Crystal & Symmetry & System & Functional & Remark & Result \\
\hline
(1 0 1)-oriented Ba1 Ga2 Si1 Zn1 surface & Imm2, #44 & outermost layer half a plane of Ba, subsurface Ga & DFT-r2SCAN & - & vacuum work function 2.46 eV \\
(0 0 1)-oriented B4 Fe1 Mn3 surface & Pm, #6 & outermost layer Fe, subsurface B & DFT-r2SCAN & - & vacuum work function 3.62 eV \\
(1 1 0)-oriented Al8 La1 Mn4 surface & I4/mmm, #139 & outermost layer LaMn$_2$, subsurface 2 Al & DFT-r2SCAN & - & vacuum work function 3.30 eV \\
beta-Ga2O3 & C2/m & Hf on Ga's site next to N on O's site & DFT-HSE06 & shallow levels aren't counted & highest charge state in which the defect is stable 3 e; lowest stable q 0 e \\